At the r2SCAN level, Ti3MnN (space group Cmcm) shows a stiffness matrix element C44 of 90.8 GPa, a stiffness matrix element C55 of 87.6 GPa and a stiffness matrix element C66 of 37.1 GPa.

According to r2SCAN, TiTaSnC (space group P-6m2) has a distance between the nearest titanium and carbon atoms of 2.14 angstrom, a distance between the nearest tantalum and carbon atoms of 2.20 angstrom, a distance between the nearest titanium and tin atoms of 2.95 angstrom and a distance between the nearest tantalum and tin atoms of 2.96 angstrom.

At the r²SCAN+U level, tetragonal Pr₂NiO₄ (space group No. 138) shows a basal-plane hole effective mass of 0.76 m_e.

At the r2SCAN level, monoclinic Li₄ZrTiO₆ (space group No. 5) shows a distance between the nearest titanium and oxygen atoms of 1.94 angstrom, a distance between the nearest lithium and oxygen atoms of 2.04 angstrom and a distance between the nearest zirconium and oxygen atoms of 2.08 angstrom.